{"compound": "CoNiCuGa2", "space_group": "P3m1", "method": "GGA-PBEsol", "c33 [GPa]": 303.3, "c44 [GPa]": 43.08, "ν (Hill average)": 0.340, "speed of sound (longitudinal, polycrystalline) [km s⁻¹]": 5.268, "polycrystalline transverse sound velocity [km s⁻¹]": 2.593, "Debye characteristic temperature from elastic data [K]": 369.2}
{"compound": "Cr6S", "space_group": "P-31m", "method": "GGA-PBEsol", "c33 [GPa]": 243.0, "c44 [GPa]": 85.86, "ν (Hill average)": 0.366, "speed of sound (longitudinal, polycrystalline) [km s⁻¹]": 6.644, "polycrystalline transverse sound velocity [km s⁻¹]": 3.054, "Debye characteristic temperature from elastic data [K]": 448.1}
{"compound": "Hg3Zn3S4Se2", "space_group": "P3m1", "method": "GGA-PBEsol", "c33 [GPa]": 118.5, "c44 [GPa]": 18.29, "ν (Hill average)": 0.349, "speed of sound (longitudinal, polycrystalline) [km s⁻¹]": 3.763, "polycrystalline transverse sound velocity [km s⁻¹]": 1.813, "Debye characteristic temperature from elastic data [K]": 212.6}
{"compound": "TiMoZn4", "space_group": "P4/mmm", "method": "HSE06", "c33 [GPa]": 161.0, "c44 [GPa]": 97.30, "ν (Hill average)": 0.301, "speed of sound (longitudinal, polycrystalline) [km s⁻¹]": 5.063, "polycrystalline transverse sound velocity [km s⁻¹]": 2.703, "Debye characteristic temperature from elastic data [K]": 366.3}
{"compound": "KRbH2F4", "space_group": "I422", "method": "GGA-PBEsol", "c33 [GPa]": 44.90, "c44 [GPa]": 9.03, "ν (Hill average)": 0.301, "speed of sound (longitudinal, polycrystalline) [km s⁻¹]": 3.811, "polycrystalline transverse sound velocity [km s⁻¹]": 2.032, "Debye characteristic temperature from elastic data [K]": 277.4}
{"compound": "CdSnCl6", "space_group": "R-3", "method": "GGA-PBEsol", "c33 [GPa]": 54.11, "c44 [GPa]": 17.73, "ν (Hill average)": 0.258, "speed of sound (longitudinal, polycrystalline) [km s⁻¹]": 3.420, "polycrystalline transverse sound velocity [km s⁻¹]": 1.954, "Debye characteristic temperature from elastic data [K]": 222.5}
{"compound": "KAl2NbO6", "space_group": "R3", "method": "GGA-PBEsol", "c33 [GPa]": 255.8, "c44 [GPa]": 56.07, "ν (Hill average)": 0.285, "speed of sound (longitudinal, polycrystalline) [km s⁻¹]": 7.579, "polycrystalline transverse sound velocity [km s⁻¹]": 4.155, "Debye characteristic temperature from elastic data [K]": 629.5}
{"compound": "LiInO2", "space_group": "R-3m", "method": "GGA-PBEsol", "c33 [GPa]": 144.8, "c44 [GPa]": 33.57, "ν (Hill average)": 0.295, "speed of sound (longitudinal, polycrystalline) [km s⁻¹]": 5.326, "polycrystalline transverse sound velocity [km s⁻¹]": 2.870, "Debye characteristic temperature from elastic data [K]": 431.4}
{"compound": "NbNi6Ga", "space_group": "P4/mmm", "method": "GGA-PBEsol", "c33 [GPa]": 306.1, "c44 [GPa]": 137.2, "ν (Hill average)": 0.294, "speed of sound (longitudinal, polycrystalline) [km s⁻¹]": 6.208, "polycrystalline transverse sound velocity [km s⁻¹]": 3.354, "Debye characteristic temperature from elastic data [K]": 494.9}
{"compound": "BaTeWO6", "space_group": "P3", "method": "r²SCAN", "c33 [GPa]": 40.89, "c44 [GPa]": 27.77, "ν (Hill average)": 0.338, "speed of sound (longitudinal, polycrystalline) [km s⁻¹]": 3.398, "polycrystalline transverse sound velocity [km s⁻¹]": 1.683, "Debye characteristic temperature from elastic data [K]": 221.7}
{"compound": "Lu4SnN2S", "space_group": "P-6m2", "method": "GGA-PBEsol", "c33 [GPa]": 242.2, "c44 [GPa]": 88.32, "ν (Hill average)": 0.221, "speed of sound (longitudinal, polycrystalline) [km s⁻¹]": 4.723, "polycrystalline transverse sound velocity [km s⁻¹]": 2.829, "Debye characteristic temperature from elastic data [K]": 361.2}
{"compound": "BaRu2Sn2", "space_group": "I4/mmm", "method": "GGA-PBEsol", "c33 [GPa]": 93.63, "c44 [GPa]": 30.43, "ν (Hill average)": 0.298, "speed of sound (longitudinal, polycrystalline) [km s⁻¹]": 3.873, "polycrystalline transverse sound velocity [km s⁻¹]": 2.076, "Debye characteristic temperature from elastic data [K]": 241.2}
{"compound": "BaZrAs2O8", "space_group": "P-3", "method": "GGA-PBEsol", "c33 [GPa]": 73.05, "c44 [GPa]": 36.25, "ν (Hill average)": 0.156, "speed of sound (longitudinal, polycrystalline) [km s⁻¹]": 3.746, "polycrystalline transverse sound velocity [km s⁻¹]": 2.391, "Debye characteristic temperature from elastic data [K]": 312.3}
{"compound": "Ti4ZnC2S", "space_group": "P-6m2", "method": "GGA-PBEsol", "c33 [GPa]": 268.5, "c44 [GPa]": 67.54, "ν (Hill average)": 0.246, "speed of sound (longitudinal, polycrystalline) [km s⁻¹]": 7.396, "polycrystalline transverse sound velocity [km s⁻¹]": 4.290, "Debye characteristic temperature from elastic data [K]": 606.2}
{"compound": "BaSr2Sb2", "space_group": "P-3m1", "method": "LDA", "c33 [GPa]": 35.65, "c44 [GPa]": 20.92, "ν (Hill average)": 0.283, "speed of sound (longitudinal, polycrystalline) [km s⁻¹]": 3.372, "polycrystalline transverse sound velocity [km s⁻¹]": 1.855, "Debye characteristic temperature from elastic data [K]": 183.6}
{"compound": "Ti6ZrMoC4", "space_group": "R3m", "method": "GGA-PBEsol", "c33 [GPa]": 308.6, "c44 [GPa]": 50.65, "ν (Hill average)": 0.334, "speed of sound (longitudinal, polycrystalline) [km s⁻¹]": 6.430, "polycrystalline transverse sound velocity [km s⁻¹]": 3.212, "Debye characteristic temperature from elastic data [K]": 453.5}